compound & functional & result \\
\hline
Σ51 (551)[1-10] symmetric tilt grain boundary in CsCl-type RhAl & r²SCAN & closest Al-Al approach 2.50 angstrom; smallest distance between an aluminum atom and any rhodium atom 2.36 angstrom; closest Rh-Rh approach 2.76 angstrom \\
Σ21 (4-21)[11-2] symmetric tilt grain boundary in CsCl-type RuAl & r²SCAN & closest Al-Al approach 2.47 angstrom; smallest distance between an aluminum atom and any ruthenium atom 2.39 angstrom; closest Ru-Ru approach 2.34 angstrom \\
Σ51 (117)[1-10] symmetric tilt grain boundary in CsCl-type NiAl & r²SCAN & closest Al-Al approach 2.54 angstrom; smallest distance between an aluminum atom and any nickel atom 2.32 angstrom; closest Ni-Ni approach 2.50 angstrom \\
Σ27 (115)[1-10] symmetric tilt grain boundary in CsCl-type IrAl & r²SCAN & closest Al-Al approach 2.58 angstrom; smallest distance between an aluminum atom and any iridium atom 2.41 angstrom; closest Ir-Ir approach 2.71 angstrom \\
Σ61 (650)[001] symmetric tilt grain boundary in fcc Al & r²SCAN & closest Al-Al approach 2.54 angstrom \\